First-principles data

Calculations on Cd2BrCl3 in Pm with r2SCAN+rVV10 yield an E above hull of 3 meV/atom, a cohesive energy E_c of 2.68 eV/atom and a mass per unit volume of 4.41 g/cm3.
Calculations on PdNbSi in P2_1/m with r2SCAN yield a CIELAB lightness L* of 77, an a* of 1, a CIELAB b* of -1 and a chroma in the CIE L*a*b* colour space of 1.
With r2SCAN+rVV10 shifted to the HSE06 gap, we obtain for AlPSe in P2_1/m a refractive index in the long-wavelength limit of 2.46, an electronic dielectric constant of 6.07, a n at 589 nm of 2.61, a zero-frequency electronic birefringence Δn(0) of 0.283, a Δn(589 nm) of 0.355 and an absorption threshold for vertical transitions at α = 1 μm⁻¹ of 2.76 eV.
Calculations on CeNbO4Cl in C2/m with r2SCAN yield a ΔE(VB1–VB2) of 0.14 eV.
Calculations on NaFe2Cl6 in C2 with r2SCAN+U+rVV10 yield a number of electrons in occupied 3d states per Fe atom of 6.0, a centroid of the occupied Fe 3d PDOS (E_VBM = 0) of -4.87 eV, a number of electrons in occupied 3p states per Cl atom of 5.6 and a centroid of the occupied Cl 3p PDOS (E_VBM = 0) of -2.58 eV.
Calculations on HfOS in P4/nmm with r2SCAN shifted to the HSE06 gap yield a refractive index in the long-wavelength limit of 2.82, an electronic dielectric constant of 7.95, a n at 589 nm of 2.99, a zero-frequency electronic birefringence Δn(0) of 0.051, a Δn(589 nm) of 0.079 and an absorption threshold for vertical transitions at α = 1 μm⁻¹ of 2.81 eV.
Calculations on CdCaTl2Cl6 in P4mm with r2SCAN+rVV10 yield a V/N of 28.8 Å³/atom.
Calculations on CoNi3 in I4/mmm with r2SCAN yield an E_form of 0.01 eV/atom.
With r2SCAN, we obtain for RbPHS3 in C2/m a number of electrons in occupied 4p states per Rb atom of 6.0, a centroid of the occupied Rb 4p PDOS (E_VBM = 0) of -10.02 eV, a number of electrons in occupied 3p states per P atom of 2.9, a number of electrons in occupied 1s states per H atom of 0.6, a centroid of the occupied H 1s PDOS (E_VBM = 0) of -5.84 eV and a number of electrons in occupied 3p states per S atom of 4.7.
Calculations on In2AgPo3At in Cm with r2SCAN+rVV10 yield a number of electrons in occupied 6p states per Po atom of 4.3, a centroid of the occupied Po 6p PDOS (E_VBM = 0) of -2.50 eV, a number of electrons in occupied 6p states per At atom of 5.2 and a centroid of the occupied At 6p PDOS (E_VBM = 0) of -2.63 eV.
With r2SCAN, we obtain for ZrBiO4 in Cmmm a B_0 of 166 GPa.
With r2SCAN+rVV10, we obtain for Zr2NaK3Te6 in C2/m an electric field gradient V_zz at Na of -0.111 ×10²¹ V/m², an asymmetry parameter of the electric field gradient at Na of 0.13, a magnitude of the Na quadrupole coupling constant of 0.279 MHz, a highest pure quadrupole resonance frequency of sodium of 0.140 MHz, an electric field gradient V_zz at Zr of -0.86 ×10²¹ V/m² and an asymmetry parameter of the electric field gradient at Zr of 0.40.
Calculations on AlGa6Ag2 in R3 with r2SCAN yield a number of electrons in occupied 4d states per Ag atom of 9.7, an occupied Ag 4d band center relative to the Fermi level of -5.67 eV, a number of electrons in occupied 4s states per Ga atom of 1.2, an occupied Ga 4s band center relative to the Fermi level of -5.76 eV, a number of electrons in occupied 4p states per Ga atom of 2.0 and an occupied Ga 4p band center relative to the Fermi level of -3.90 eV.
Calculations on Pt2Ba6NBr3 in C2/m with r2SCAN+rVV10 yield an E_form of -1.43 eV/atom.
With r2SCAN+U, we obtain for UCs2OI5 in I4mm an E_form of -1.70 eV/atom.
Calculations on Au2MgSr2 in C2/m with r2SCAN yield a Sr-4d N(E_F) per eV per Sr atom of 0.63 and an Au-5d N(E_F) per eV per Au atom of 0.040.